Calculated properties

With Boltzmann equation in r²SCAN, we obtain for Ga₂ZnGeN₄ (space group I-42m) a proportion of κ_L due to wave-like phonon tunnelling at 300 K (Boltzmann equation, r2SCAN) of 0.22 %, a r2SCAN Boltzmann-transport lattice thermal conductivity anisotropy (highest/lowest direction) at 300 K of 1.05, a worst-direction phonon thermal conductivity k_ph at 300 K (Boltzmann transport, r2SCAN) of 84.70 W m-1 K-1, a mean relative phonon linewidth at 300 K (r2SCAN) of 0.4 % and an orientationally averaged κ_lat at 300 K from r2SCAN of 86.0 W m-1 K-1.
Calculations on a TiAsTe(011) slab (space group Immm) with r²SCAN yield a work function φ of 4.98 eV.
With HSE, we obtain for ZnCdMg₂Se₄ (space group I-42m) a computed bandgap energy of 2.68 eV.
Calculations on the (110) surface of Zr3CdO (space group Pm-3m) with r²SCAN yield a γ_surf of 1.70 J m-2.
With r²SCAN, we obtain for B1 calcium sulfide a r2SCAN-BTE κ_l ∥ a at 300 K of 27.03 W m-1 K-1, a b-axis κ_l at T = 300 K obtained by solving the BTE with the r²SCAN functional of 27.03 W m-1 K-1, a κ_ph ∥ c (300 K, BTE, r2SCAN) of 27.03 W m-1 K-1, a MFP below which phonons contribute 50% of κ_lat at 300 K (r²SCAN, BTE) of 41.6 nm, a direction-averaged phonon thermal conductivity of the isotopically pure crystal at 300 K from the Boltzmann transport equation with r2SCAN of 29.23 W m-1 K-1 and a relative weight of four-phonon processes in the scattering of heat-conducting phonons at 300 K (r2SCAN Boltzmann transport) of 17.4 %.
With evGW0, we obtain for InZnAsTe (space group R3m) a computed bandgap energy of 1.19 eV.
Calculations on Cu2ZnSiTe4 (space group I-4) (temperature: 300) with Boltzmann equation in r²SCAN yield an orientation-averaged phonon thermal conductivity at 300 K from r²SCAN Boltzmann transport calculations of 7.76 W m-1 K-1, a worst-direction phonon thermal conductivity k_ph at 300 K (Boltzmann transport, r2SCAN) of 7.72 W m-1 K-1, a r2SCAN Boltzmann-transport lattice thermal conductivity anisotropy (highest/lowest direction) at 300 K of 1.01, a mean fractional phonon linewidth at T = 300 K from r²SCAN Boltzmann transport calculations of 1.10 % and a proportion of κ_L due to wave-like phonon tunnelling at 300 K (Boltzmann equation, r2SCAN) of 1.00 %.
With r²SCAN, we obtain for Ni₆Fe (space group R-3) a computed bandgap energy of 0.00 eV.
Calculations on BaSr2AlO4F (space group I4/mcm) (temperature: 600, carriers: electrons, doping: 19) with r²SCAN's bands with HSE06's correction to the gap (with spin-orbit coupling) yield a computed energy gap including spin-orbit interaction of 6.12 eV.
Calculations on a Bi₂RhSr(001) slab (space group Immm) with r²SCAN+rVV10 yield a γ_surf of 0.72 J m-2.
With r²SCAN+rVV10, we obtain for InNi₄Sb (space group P-6m2) a rigidity modulus of 40 GPa and a Young's modulus of 112 GPa.
With r²SCAN+rVV10, we obtain for MgHg3S4 (space group P-43m) an incompressibility of 61 GPa.
Calculations on GaBa₂GeN (space group P2₁/m) with r²SCAN yield an E_form of -0.76 eV per atom.
With r²SCAN, we obtain for ZnCaGe (space group P6₃/mmc) an E_form of -0.60 eV per atom.
Calculations on GaPd₂Ca (space group P6₃/mmc) with r²SCAN yield a net magnetic moment μ of 0.00 μ_B/atom.
With r²SCAN+rVV10, we obtain for the (101) surface of orthorhombic LaTiO3 (space group Pnma) a work function φ of 2.77 eV.